formula & space group & theory & remark & result \\
\hline
Pd4Ag5Sn3 & P3m1 & MACE-MPA-0 (machine-learned potential) & - & volume 18 Å³ per atom \\
GeSc$_2$Sb$_2$Te$_7$ & P3m1 & DFT (LDA) & doubtful: the gap is so narrow that the bands may be inverted & hole mass (harmonic mean over directions) 0.189 m_e \\